Simulation summary

A sheet of Al4In2Te3Se3 was studied in GGA-PBEsol, where its ΔE_mix vs. isostructural 2D In2TeSe and 2D Al2TeSe equals 1.861 meV atom⁻¹.